DFT results

Task: estimate the r2SCAN+rVV10 result for PF3 adsorbed on α-cristobalite SiO2(101) with 4.9 single silanols per nm² (coverage 0.61 per nm², intact).
Answer: deformation energy of the surface 0.03 eV, deformation energy of the adsorbate 0.01 eV, interaction energy of the deformed adsorbate and surface -0.37 eV, nonlocal dispersion term of the adsorption energy -0.14 eV, zero-point energy change on adsorption 0.02 eV and highest harmonic wavenumber of the adsorbate 864 cm-1

Q: What does r2SCAN+rVV10 give for adsorbed BF3 on Si(111):H with every surface Si site bearing one H (molecularly adsorbed at 0.87 per nm²)?
A: The deformation energy of the surface is 0.01 eV, the deformation energy of the adsorbate is 0.00 eV, the interaction energy of the deformed adsorbate and surface is -0.18 eV, the nonlocal dispersion term of the adsorption energy is -0.11 eV, the zero-point energy change on adsorption is 0.01 eV and the highest harmonic wavenumber of the adsorbate is 1452 cm-1.